When PdNi3Si2 (space group P-3m1) (at 1.5 GPa) is calculated with optB86b-vdW, the density of states within about 0.2 eV of the Fermi level is 0.546 states/eV per atom.